DFT results

Q: What does r²SCAN ΔSCF on r²SCAN+rVV10 geometries give for a surface Ru atom (bonded to 9 Ru, and to S of the adsorbate; level with the adsorbate-free surface's top heavy atom) beside reacted MeSO3H (split into CH3O2S (on Ru) and OH (on Ru)) on clean Ru(0001) (surface coverage 0.99 nm⁻²) (remark: its lab check passed, but had no case like this; other products may be lower)?
A: The core-level Ru 3d5/2 binding energy (from the Fermi level, calibrated to one measured line) is 279.70 eV, the core-level Ru 3d5/2 binding-energy shift (relative to the substrate's own line) is -0.30 eV, the initial-state part of the Ru 3d5/2 shift (relative to the substrate's own line) is -0.37 eV and the final-state (screening) part of the Ru 3d5/2 shift (relative to the substrate's own line) is 0.07 eV.